hybrid DFT (HSE06) predicts that MgMnSnO<sub>4</sub> [Imma, No. 74] has a max abs(m) in Mn atomic spheres of 4.24 Bohr magnetons.